La6BiO12 (space group R-3) / DFT (r2SCAN) / total spin magnetization with SOC: 0.98 μB per formula unit
Y8C3NS4 (space group R-3m) / DFT (r2SCAN) / electrical resistivity at 300 K: 24.0 μΩ·cm
CaBi2SnO6 (space group R3) / DFT (r2SCAN) / n_o: 2.264 / n (E ∥ c): 2.204
BaAgScTe3 (space group Cmcm) / r2SCAN+rVV10 / constant-volume specific heat (Cv, 298 K): 0.217 J g⁻¹ K⁻¹
BaSi2As2 (space group P4_2mc), at 300 K / r2SCAN+rVV10 / cubic anharmonic force as a percentage of the harmonic force at classical thermal displacements: 18 / four-phonon scattering as a percentage of all scattering of heat-carrying phonons: 6 / percentage contribution of tunneling to thermal conductivity: 5
Ru3Al2Si3 (space group P-1) / r2SCAN+SOC (remark: The undoped crystal's own electrons and holes change the coefficient by 10 μV/K or more up to 10¹⁸ per cm³ at 300 K, up to 10¹⁹ at 600 K and up to 10²⁰ at 900 K, and the second set's often at heavier doping and lower temperature too. Those values hang on the gap, and on giving electrons and holes the same relaxation time. HSE06 gives these bands a gap of 0.60 eV) / intrinsic thermopower at 300 K with a scattering rate proportional to the density of states: 336 μV/K / intrinsic thermopower at 600 K with a scattering rate proportional to the density of states: 175 μV/K / intrinsic thermopower at 900 K with a scattering rate proportional to the density of states: 120 μV/K
CsCuO (space group Cmcm), conduction electrons / r2SCAN+SOC (remark: The undoped crystal's own electrons and holes change the coefficient by 10 μV/K or more up to 10¹⁸ per cm³ at 900 K, and the second set's often at heavier doping and lower temperature too. Those values hang on the gap, and on giving electrons and holes the same relaxation time. r2SCAN usually makes a gap too narrow. HSE06 gives these bands a gap of 2.20 eV) / Seebeck coefficient α for a doping density of 1e+18/cm³ at 600 K: -632 μV/K / Seebeck coefficient α for a doping density of 1e+19/cm³ at 600 K: -434 μV/K / Seebeck coefficient α for a doping density of 1e+20/cm³ at 600 K: -242 μV/K / Seebeck coefficient α for a doping density of 1e+21/cm³ at 600 K: -83 μV/K
AgMgPO4 (space group I-4) / DFT (r2SCAN) / phonon frequency ω of the mode with the highest Raman intensity: 975 cm⁻¹ / Raman peak area percent (strongest line): 39 / Raman efficiency dS/dΩ of the most intense line: 46 ×10⁻⁹ per cm per sr / summed Raman efficiency ΣS_i (all peaks): 120 ×10⁻⁹ per cm per sr / mean ε_∞: 2.64
RhSnTe (space group P21/c), holes / r2SCAN+SOC (remark: The undoped crystal's own electrons and holes change the coefficient by 10 μV/K or more up to 10¹⁸ per cm³ at 300 K, up to 10¹⁹ at 600 K and up to 10²⁰ at 900 K, and the second set's often at heavier doping and lower temperature too. Those values hang on the gap, and on giving electrons and holes the same relaxation time. r2SCAN usually makes a gap too narrow. HSE06 gives these bands a gap of 0.49 eV) / Seebeck coefficient α for a doping density of 1e+18/cm³ at 600 K: 74 μV/K / Seebeck coefficient α for a doping density of 1e+19/cm³ at 600 K: 275 μV/K / Seebeck coefficient α for a doping density of 1e+20/cm³ at 600 K: 218 μV/K / Seebeck coefficient α for a doping density of 1e+21/cm³ at 600 K: 92 μV/K
Mg2GeO4 (space group Imma), at 600 K / DFT (r2SCAN) / frequency at which the normalised accumulated lattice thermal conductivity reaches 50%: 86 cm⁻¹ / frequency at which the normalised accumulated lattice thermal conductivity reaches 90%: 269 cm⁻¹
Ba5Mo2O10 (space group Cc) / r2SCAN+U and PBEsol+U / elastic constant C44: 29.3 GPa / elastic constant C55: 28.7 GPa / elastic constant C66: 27.9 GPa / elastic constant C15: 9.2 GPa / elastic constant C25: -0.1 GPa / elastic constant C35: 7.5 GPa
Cu3VSe2S2 (space group Cmm2) / DFT (r2SCAN) / frequency of the strongest IR mode: 440 cm⁻¹ / I_IR of the strongest band: 166 km/mol / infrared intensity sum: 395 km/mol / highest LO frequency of the IR-active modes: 448 cm⁻¹
CuFeSe2 (space group P-42m) / r2SCAN and PBEsol+U / elastic constant C11: 72.1 GPa / elastic constant C12: 28.7 GPa / elastic constant C13: 27.1 GPa / elastic constant C33: 55.3 GPa / elastic constant C44: 21.4 GPa / elastic constant C66: 24.8 GPa
rhombohedral AgSbTe2, Te 3d, reference: NiTe2, in space group 164 / DFT (r2SCAN) / binding energy E_B (E_F = 0): 572.52 eV / XPS chemical shift: -0.10 eV / initial-state CLS: -0.32 eV / final-state screening contribution to the chemical shift: 0.22 eV
BaAl(BO3)F2 (space group P6_3/m), conduction electrons / HSE06+SOC / maximum S²σ/τ at 300 K: 6.7 ×10¹⁰ W/(m K² s) / maximum S²σ/τ at 600 K: 22 ×10¹⁰ W/(m K² s) / maximum S²σ/τ at 900 K: 35 ×10¹⁰ W/(m K² s)
HfTe3O8 (space group Ia-3), Te 3d5/2 / hybrid DFT (HSE06) / VBM-referenced binding energy (BE): 570.61 eV